Q: What does DFT (r2SCAN) give for the neutral H interstitial (H_i) in trigonal LaNiO6At in P312 (27-atom host supercell, chemical potentials taken from the elemental phases)?
A: The defect formation energy is 2.28 eV.

Task: estimate the rVV10 result for monoclinic Hf3PtS4Te4 in P2/m.
Answer: minimum optical phonon frequency ω_min at the Γ point (imaginary modes negative) 27.77 1/cm

Task: estimate the optPBE-vdW result for tetragonal SrRh2Sn2(100) in P4/nmm (9.0 Å slab).
Answer: work function φ 3.96 eV

Task: estimate the MACE-MPA-0 (machine-learned potential) result for hexagonal YRhZn(10-10) in P-62m (18.3 Å slab).
Answer: surface energy per unit area 1.22 J/m2

Task: estimate the hybrid DFT (HSE06) result for orthorhombic Ag2SnSe3(010) in Fdd2 (12.8 Å slab).
Answer: calculated band gap 1.10 eV
Measurements on bulk Ag2SnSe3 (phase not stated) find a band gap of 0.81 eV (293 K, photoelectric gap, photoconductivity).

Task: estimate the PBEsol+DMFT result for a 2D form of monoclinic CrSeI in P2_1/m (layer count 2).
Answer: maximum long-time d-shell magnetic moment in the paramagnetic phase 3.298 Bohr magnetons and largest equal-time local magnetic moment of any d shell 3.496 Bohr magnetons

Task: estimate the DFT (r2SCAN) result for trigonal MgCuAs in P3m1.
Answer: E_form -0.38 eV atom⁻¹

Q: What does DFT-PBEsol give for Au incorporated on the Cu sublattice (Au_Cu) in cubic NbPtCu4 in F-43m (sublattice concentration 1/16)?
A: The substitution energy E_sub is 0.54 eV.

Task: estimate the MACE-MPA-0 (machine-learned potential) result for neutral antisite Ga on the Si sublattice (Ga_Si) in tetragonal PtGaSi in P4/nmm (24-atom host supercell, chemical potentials taken from the elemental phases).
Answer: defect formation energy -0.29 eV

Q: What does GAM give for rhombohedral CoPd3(11-20) in R-3m (5.4 Å slab)?
A: The work function φ is 4.59 eV.

Q: What does PET-OMat-S (machine-learned potential) give for the (100) surface of BaAg2Ge2 in I4/mmm (9.1 Å film)?
A: The surface energy per unit area is 0.65 J/m2.

Q: What does DFT-PBEsol give for Pt incorporated on the Cu sublattice (Pt_Cu) in hexagonal CaCu2Si in P6_3/mmc (sublattice concentration 1/16)?
A: The substitution energy E_sub is -1.09 eV.

Q: What does HSE06+D3 give for a 2D form of trigonal Ag2TeI6 in P-31m (layer count 4)?
A: The calculated direct gap E_g,dir is 2.216 eV.

Task: estimate the WC result for hexagonal ScSH(11-20) in P-6m2 (8.7 Å slab).
Answer: surface energy per unit area 1.43 J/m2

Q: What does AM05 give for a neutral Y vacancy defect (Vac_Y) in orthorhombic Y2ScN3 in Cmc2_1 (36-atom host supercell, chemical potentials taken from the elemental phases) (remark: doubtful: it includes the strain energy of another functional's geometry)?
A: The defect formation energy is 8.82 eV.

Q: What does HSE06+D3(BJ) give for triclinic Hf3ZrTi2S4Se8 in P1 (remark: doubtful: the cell may not be fully relaxed)?
A: The CBM effective mass is 0.55 m₀.

Task: estimate the DFT (r2SCAN) result for Br incorporated on the Te sublattice (Br_Te) in tetragonal ScPd5Te in P4/mmm (sublattice concentration 1/4).
Answer: substitution energy E_sub 1.19 eV

Q: What does r²SCAN+SOC give for trigonal SrPt2CuSi2(10-10) in P-3m1 (10.8 Å slab) (remark: doubtful)?
A: The electronic density of states near the Fermi level (within about 0.2 eV) is 0.384 states/eV per atom.

Task: estimate the DFT-PBEsol result for tetragonal W2Cr in I4/mmm.
Answer: electronic density of states near the Fermi level (within about 0.2 eV) 0.564 states/eV per atom and mean Fermi speed 5.863 10⁵ m/s

Q: What does DFT (r2SCAN) give for Hf7TiMo2Ir6 in C2?
A: The cell volume per atom is 17.1 Å^3/atom.

Task: estimate the DFT-PBEsol result for Nb substituting for Hf in CaHfIr in P4/nmm (1 in 8).
Answer: substitution energy E_sub 0.78 eV

Task: estimate the DFT-PBEsol result for rhombohedral Co3Ni(11-20) in R-3m (4.9 Å slab).
Answer: surface energy per unit area 2.85 J/m2

Task: estimate the DFT (r2SCAN) result for Ir substituting for Si in TaSi2 in P3112 (1 in 18).
Answer: a 4.782 angstrom, lattice parameter c 6.615 angstrom, mean distance between the dopant and its 14 nearest neighbours 2.841 angstrom and volumetric strain based on volume per atom 1.089 %

Task: estimate the DFT-PBEsol result for Nb incorporated on the Hf sublattice (Nb_Hf) in cubic HfSb in P2_13 (sublattice concentration 1/16).
Answer: electronic density of states near the Fermi level (within about 0.4 eV) 0.407 states/eV per atom